DFT results

| Crystal | Symmetry | System | Functional | Result | measured |
|---|---|---|---|---|---|
| Zr5Nb | Pmm2 | - | PBEsol | D_calc 7.092 g/cc; mean NN distance 2.900 Å; a-axis lattice constant 3.050 Å; b lattice parameter 4.931 Å; lattice parameter c 8.548 Å; first-shell ⟨d⟩ at the Zr site 3.148 Å | - |
| fcc cesium | - | - | PBE+D3(BJ) | computed electronic band gap 0.00 eV | Cs (phase not stated): band gap 0 eV (metallic, no gap) |
| Au3CuNi2Sn2 | Amm2 | - | PET-OMat-S (machine-learned potential) | bulk modulus K 95 GPa | - |
| manganese aluminum boride MAB phase | Cmmm | uniaxial [100] strain of +1% | PET-OMat-S (machine-learned potential) | strain energy per atom 1.006 meV/atom; uniaxial stress (tension positive) 3.487 GPa | - |